Crystal  Case  Method  Remark  Nitrogen-hafnium distance in the transition-state geometry, for the bond that forms [Å]  Silicon-chlorine distance in the transition-state geometry, for the bond that forms [Å]  Interatomic Si-N distance in the activated complex (bond cleaved by the reaction) [Å]  Lower bound on ν‡, the imaginary frequency at the saddle point [cm-1]
Cl-terminated m-HfO2(-111) (9.2 Cl nm⁻²)  ligand transfer Cl* + Si(CH3)3(NMe2) → NMe2* + SiCl(CH3)3, which hands NMe2 to a top Hf atom (originally bonded to 4 O and 3 Cl), surface unit cell of 1.31 nm²  r²SCAN+rVV10  includes the strain of a crowded layer  2.23  2.57  2.60  155